magnesium chloroaluminate in C2/c, p-type carriers by HSE06 + SOC (remark: The holes are so heavy that they may hop rather than move in bands, which the calculation assumes) => peak thermoelectric power factor per relaxation time at 300 K 6.0 ×10¹⁰ W/(m K² s), peak thermoelectric power factor per relaxation time at 600 K 6.0 ×10¹⁰ W/(m K² s), peak thermoelectric power factor per relaxation time at 900 K 5.5 ×10¹⁰ W/(m K² s)
HgGaSbTe in R3m, electrons in the conduction band by HSE06 + SOC => peak thermoelectric power factor per relaxation time at 300 K 1.1 ×10¹⁰ W/(m K² s), peak thermoelectric power factor per relaxation time at 600 K 6.2 ×10¹⁰ W/(m K² s), peak thermoelectric power factor per relaxation time at 900 K 18 ×10¹⁰ W/(m K² s)
BaGa2Te4 in Cccm, p-type carriers by r2SCAN + SOC (remark: The undoped crystal's own electrons and holes change the coefficient by 10 μV/K or more up to 10¹⁸ per cm³ at 600 K and up to 10¹⁹ at 900 K, and the second set's often at heavier doping and lower temperature too. Those values, of which some even have their sign reversed, hang on the gap, and on giving electrons and holes the same relaxation time. r2SCAN usually makes a gap too narrow. HSE06 gives these bands a gap of 0.95 eV) => peak thermoelectric power factor per relaxation time at 300 K 8.1 ×10¹⁰ W/(m K² s), peak thermoelectric power factor per relaxation time at 600 K 21 ×10¹⁰ W/(m K² s), peak thermoelectric power factor per relaxation time at 900 K 32 ×10¹⁰ W/(m K² s)
Sr3Ga3Ge2NbO14 in P321, p-type carriers by r2SCAN + SOC (remark: The holes are so heavy that they may hop rather than move in bands, which the calculation assumes) => peak thermoelectric power factor per relaxation time at 300 K 13 ×10¹⁰ W/(m K² s), peak thermoelectric power factor per relaxation time at 600 K 13 ×10¹⁰ W/(m K² s), peak thermoelectric power factor per relaxation time at 900 K 12 ×10¹⁰ W/(m K² s)
Ba5Sb2O2 in P4/mmm, p-type carriers by HSE06 + SOC => largest ratio of power factor to scattering time at 300 K with a thermopower of at least 100 μV/K in magnitude 2.6 ×10¹⁰ W/(m K² s)
SrY2Si3O10 in P-1, electrons in the conduction band by HSE06 + SOC => peak thermoelectric power factor per relaxation time at 300 K 2.8 ×10¹⁰ W/(m K² s), peak thermoelectric power factor per relaxation time at 600 K 7.7 ×10¹⁰ W/(m K² s), peak thermoelectric power factor per relaxation time at 900 K 13 ×10¹⁰ W/(m K² s)
L12 yttrium trialuminide in Pm-3m, electrons in the conduction band by HSE06 + SOC => peak thermoelectric power factor per relaxation time at 900 K 0.013 ×10¹⁰ W/(m K² s)
melilite-type Ca2ZnGe2O7, p-type carriers by r2SCAN + SOC => peak thermoelectric power factor per relaxation time at 300 K 15 ×10¹⁰ W/(m K² s), peak thermoelectric power factor per relaxation time at 600 K 16 ×10¹⁰ W/(m K² s), peak thermoelectric power factor per relaxation time at 900 K 16 ×10¹⁰ W/(m K² s)
Rb2Bi2(SeO3)3F2 in Cm, electrons in the conduction band by HSE06 + SOC => largest ratio of power factor to scattering time at 300 K with a thermopower of at least 100 μV/K in magnitude 3.6 ×10¹⁰ W/(m K² s)
AISe in R-3m, electrons in the conduction band by HSE06 + SOC => peak thermoelectric power factor per relaxation time at 300 K 12 ×10¹⁰ W/(m K² s), peak thermoelectric power factor per relaxation time at 600 K 23 ×10¹⁰ W/(m K² s), peak thermoelectric power factor per relaxation time at 900 K 33 ×10¹⁰ W/(m K² s)
La3GaO6 in Cmc21, p-type carriers by r2SCAN + SOC (remark: The holes are so heavy that they may hop rather than move in bands, which the calculation assumes) => peak thermoelectric power factor per relaxation time at 300 K 9.2 ×10¹⁰ W/(m K² s), peak thermoelectric power factor per relaxation time at 600 K 12 ×10¹⁰ W/(m K² s), peak thermoelectric power factor per relaxation time at 900 K 13 ×10¹⁰ W/(m K² s)
Sr6Se5 in C2/m, p-type carriers by HSE06 + SOC => peak thermoelectric power factor per relaxation time at 300 K 15 ×10¹⁰ W/(m K² s), peak thermoelectric power factor per relaxation time at 600 K 18 ×10¹⁰ W/(m K² s), peak thermoelectric power factor per relaxation time at 900 K 17 ×10¹⁰ W/(m K² s)
SrCa3S4 in Cmmm, electrons in the conduction band by HSE06 + SOC => peak thermoelectric power factor per relaxation time at 300 K 10 ×10¹⁰ W/(m K² s), peak thermoelectric power factor per relaxation time at 600 K 29 ×10¹⁰ W/(m K² s), peak thermoelectric power factor per relaxation time at 900 K 53 ×10¹⁰ W/(m K² s)
YbPo in Fm-3m, electrons in the conduction band by r2SCAN + SOC (remark: The undoped crystal's own electrons and holes change the coefficient by 10 μV/K or more up to 10²⁰ per cm³ at 300 K, up to 10²¹ at 600 K and up to 10²¹ at 900 K, and the second set's often at heavier doping and lower temperature too. Those values hang on the overlap, and on giving electrons and holes the same relaxation time. r2SCAN can close a real gap. HSE06 gives these bands a gap of 0.45 eV) => peak thermoelectric power factor per relaxation time at 300 K 16 ×10¹⁰ W/(m K² s), peak thermoelectric power factor per relaxation time at 600 K 37 ×10¹⁰ W/(m K² s), peak thermoelectric power factor per relaxation time at 900 K 58 ×10¹⁰ W/(m K² s)
BaAu2SiS4 in I222, electrons by HSE06 + SOC => peak thermoelectric power factor per relaxation time at 300 K 2.7 ×10¹⁰ W/(m K² s), peak thermoelectric power factor per relaxation time at 600 K 9.4 ×10¹⁰ W/(m K² s), peak thermoelectric power factor per relaxation time at 900 K 18 ×10¹⁰ W/(m K² s)
titanium trisulphide in Cmcm, electrons in the conduction band by r2SCAN + SOC (remark: The undoped crystal's own electrons and holes change the coefficient by 10 μV/K or more up to 10¹⁹ per cm³ at 600 K and up to 10²⁰ at 900 K, and the second set's often at heavier doping and lower temperature too. Those values, of which some even have their sign reversed, hang on the gap, and on giving electrons and holes the same relaxation time. r2SCAN usually makes a gap too narrow. HSE06 gives these bands a gap of 1.00 eV) => peak thermoelectric power factor per relaxation time at 300 K 5.9 ×10¹⁰ W/(m K² s), peak thermoelectric power factor per relaxation time at 600 K 16 ×10¹⁰ W/(m K² s), peak thermoelectric power factor per relaxation time at 900 K 30 ×10¹⁰ W/(m K² s)